the reaction Ru(C6H6)(chd)* → Ru(chd)* + C6H6* on Ru(10-15) precovered with 1.2 chd per nm² (1.69 nm² cell, chd: 1,3-cyclohexadiene) was studied in optB88-vdW//rev-vdW-DF2 (remark: the same calculation in rev-vdW-DF2 missed its lab check on clean surfaces' barriers; an adsorbate's ring lies on the surface, and has nearly left its metal; DFT didn't follow the whole path), where its activation energy (E$_a$) relative to the adsorbed reactant state equals 0.17 eV.
Within DFT (r2SCAN), t-phase HfO$_2$ (space group P42/nmc) with 6.25 cation% Y and 3.12 cation% Mo (stress-free, one quasi-random Hf29Y2MoO64 cell) (remark: not checked against measurements; the tetragonal cell is distorted, and is tetragonal only on average; the cell is held, and may deform if free) is found to have a one third of the trace of the optical dielectric tensor of 4.75.
A Zn atom (bonded to 4 O; 2.87 Å from the defect) at an O vacancy (charge 0; the missing O was bonded to 2 In and 1 Ga; nearest metals Ga at 1.5 Å, In at 2.4 Å, In at 2.5 Å, Zn at 2.9 Å and Ga at 2.9 Å) in a-In–Ga–Zn–O with cation ratio In:Ga:Zn = 2:3:1 was studied in HSE06 on r2SCAN geometries (remark: such values missed their lab check; a learned potential made the glass), where its ⁶⁷Zn C_Q equals 17.3 MHz.
Within r2SCAN on HSE06 geometries, a complex of a substitutional F impurity at the O site and a substitutional F impurity at the O site in MgO (Fm-3m) (charge +1, spin 1/2, about D2h symmetry, nucleus: O with 6 Mg at 2.09 to 2.14 Å, 2.09 Å from the atom with the most spin, mean of 4 alike) (remark: this charge is never the stable one) is found to have a net spin within the atom's Voronoi cell of 0.033 electrons.
V_Si near the HfO$_2$/Si(001) interface (4.6 Å into the Si from interface 2, the lower (001) face of Si against HfO2, at a site bonded to 4 Si, Fermi level at the VBM of Si, against Si) was studied in hybrid DFT (HSE06) (remark: one site in one model; not checked against measurements), where its E$_f$ (q = +2) equals 3.72 eV, its E$_f$ (q = +1) equals 3.58 eV and its E$_f$ (q = 0) equals 3.44 eV.
Within LAK on r2SCAN geometries, an O atom (bonded to 1 Ga and 2 Zn at 1.79 to 1.91 Å) in amorphous Ga-Zn oxide (Ga:Zn = 5:1) (defect-free, quenched sample 7) (remark: such values missed their lab check; a learned potential made the glass) is found to have a C_Q(¹⁷O) of 5.67 MHz.
A C atom (bonded to 3 H and Si; one of 3 alike) of intact adsorbed SiMe3Cl on pristine Cu(100) (coverage 0.99 per nm²) was studied in r2SCAN ΔSCF on r2SCAN+rVV10 geometries (remark: not checked against measurements; the hole is probably overscreened in this small cell), where its C 1s core-level shift relative to C bonded to 3 H and Si in gas-phase SiMe3Cl (adsorbate-free surface's work function added) equals -0.98 eV and its final-state (screening) part of the C 1s shift (relative to C bonded to 3 H and Si in gaseous SiMe3Cl, after adding the adsorbate-free surface's work function) equals -1.86 eV.
Au(111) slab, initially bare, with O surface coverage of 13.7 atoms per square nanometre (0.87 nm² cell) was studied in r2SCAN+rVV10 (remark: a rebuilt layer, which a real surface needn't reach), where its initial mean Bader charge of surface Au later bonded to 2 added O equals -0.03 e, its avg. Bader partial charge, surface Au carrying 2 added O, after modification equals 0.34 e, its avg. Au-Au back bond length, surface before modification, intact bonds, surface Au with 2 added O equals 2.907 Å and its average length of the unbroken Au–Au back bonds after surface modification, for surface Au atoms with 2 added O attached equals 3.013 Å.
Within DD-PBE0 on HSE06 geometries, a substitutional Te impurity at the O site in bixbyite In$_2$O$_3$ (Ia-3) (charge +1, spin 1/2, about C1 symmetry, nucleus: In with 6 O at 2.16 to 2.21 Å, 5.2 Å from the atom with the most spin) (remark: this charge is never the stable one; the isotropic part lacks core polarization) is found to have a Fermi contact hyperfine parameter a of ¹¹⁵In of 46.5 MHz and an axial component of the ¹¹⁵In hyperfine tensor, (A∥ − a$_{iso}$)/2 of 1.53 MHz.
Within harmonic transition-state theory on optB88-vdW//rev-vdW-DF2, the reaction Cu(P(CH3)3)(Cp)* → Cu(cyclo[CCHCHCHCH])(P(CH3)3)* + H* on Al/Cu-terminated θ-CuAl2(101) (remark: the same calculation in rev-vdW-DF2 missed its lab check on barriers; a bond is so stretched that an adsorbate may be little more than its pieces) is found to have a log₁₀ of the forward rate constant k$_f$ (s⁻¹) at 200 °C of 1.0, a log₁₀ of the forward rate constant k$_f$ (s⁻¹) at 300 °C of 3.1 and a log₁₀ of the forward rate constant k$_f$ (s⁻¹) at 400 °C of 4.6.
AlI$_3$ on Al/Rh-terminated RhAl(110) at an initial Al adatom coverage of 15.8 × 10¹⁴ cm⁻² (1.01 nm² cell) was studied in r2SCAN+rVV10//rev-vdW-DF2 (remark: the same calculation in rev-vdW-DF2 missed its lab check on clean surfaces; the surface itself rearranges; an adsorbed state may be short-lived; it may split as it lands; the clean surface was searched harder than the layer), where its ΔE$_{ads}$ relative to the clean surface (positive = weaker adsorption) equals 1.31 eV.
Within HSE06 ΔSCF on r2SCAN+rVV10 geometries, a Si atom (in C5H16NSi2; bonded to N and 3 C) of reacted SiMe3(NHSiMe3) (split into C5H16NSi2 (on Al and N) and CH3 (on Al)) on pristine AlN (10-10) facet (coverage 0.59 per nm²) (remark: not checked against measurements; other products may be lower) is found to have a Si 2p3/2 core-level shift with respect to Si with N and 3 C neighbors in free SiMe3(NHSiMe3) of 0.25 eV.
Within hybrid DFT (HSE06), Mn on Ga's site next to Zn on Ga's site in wurtzite GaN (P63mc) (in its lowest form at each charge) (remark: not checked against measurements) is found to have a formation energy relative to the unstrained crystal at -1.5% hydrostatic volume strain, defect charge 0 of 19 meV, a formation energy relative to the unstrained crystal at +1.5% hydrostatic volume strain, defect charge 0 of -22 meV, a strain-induced shift in formation energy under -2% in-plane biaxial strain on (001), charge state q = 0 of 98 meV, a strain-induced shift in formation energy under +2% in-plane biaxial strain on (001), charge state q = 0 of -139 meV, a change in defect formation energy at -1% strain under uniaxial stress along [100] for charge state 0, most favorable orientation of -12 meV and a change in defect formation energy at +1% strain under uniaxial stress along [100] for charge state 0, most favorable orientation of -59 meV.
Within hybrid DFT (HSE06), an adatom of Cl on free-standing monolayer ZrNCl (β) (remark: not checked against measurements) is found to have a formation energy of the neutral defect relative to gas-phase Cl$_2$ of 1.22 eV.
Within RPBE, one adsorbed C atom on the bare (110) surface of RuO$_2$ (remark: not checked against measurements; a lower site may have been missed; the adatom is metastable, as it's lower once it enters or rearranges the surface; the slab's magnetism may be an artefact) is found to have an adsorption energy referenced to the isolated gas-phase atom (negative if bound) of -5.552 eV.
aqueous [RuBr2(H2O)4]⁺ (octahedral, doublet) was studied in ωB97M-V/SMD//B3LYP-D4 with no outer waters, where its Ru charge in Knizia's intrinsic atomic orbital scheme equals 1.14 e, its ⟨q$_{IAO}$⟩ of the Br ligands equals -0.48 e, its average H2O ligand charge (IAO) equals 0.20 e, its most positive H atomic charge (IAO) equals 0.448 e and its spin population ρ$_s$(Ru) equals 0.91.